Calculated properties

crystal	system	functional	minimum Mg-Mo distance from the solute [Å]	atoms-in-molecules (AIM) charge of the Mg solute atom [e]	Voronoi cell volume of the Mg solute [Å3]
Mg at the Σ7 (321)[-111] symmetric tilt grain boundary in bcc Mo	most stable site, one solute atom per 0.93 nm²	r2SCAN	2.79	1.56	19.4